Computed values

β-Si3N4(0001) with 6.0 OH and 6.0 NH per nm², reaction O-H* + MoOF4 → O-MoOF3* + HF, 1.50 nm² cell by r2SCAN+rVV10 (remark: not checked against measurements; the slab has a lower form) -> reaction energy between isolated reactants and isolated products -0.32 eV
dissociative attachment of a free electron to PS2 (gas phase, products PS⁻ and S) by CCSD(T)//ωB97X-D3(BJ) (remark: not checked against measurements) -> thermodynamic energy threshold E_thr at 0 K 1.57 eV
pair of neutral Y and Rh atoms in vacuum, lowest electronic state found, head-on collision, by centre-of-mass energy by scalar-relativistic CCSD(T) (remark: not checked against measurements; less sure, as one determinant describes the pair poorly) -> r_min at 1 eV 1.655 Å, r_min at 3 eV 1.610 Å, r_min at 10 eV 1.502 Å, r_min at 30 eV 1.341 Å, r_min at 1000 eV 0.671 Å
gaseous GeCl3Br⁻, doublet, anion of: bromotrichlorogermane by ωB97X-D3(BJ) -> net atomic charge of germanium in the Hirshfeld scheme 0.22 e, lowest Hirshfeld (stockholder) charge at any one chlorine centre -0.33 e, most positive Cl net atomic charge by Hirshfeld partitioning -0.26 e, net atomic charge of bromine in the Hirshfeld scheme -0.36 e, Hirshfeld spin density on Ge 0.36, lowest Hirshfeld spin population on a single Cl atom 0.07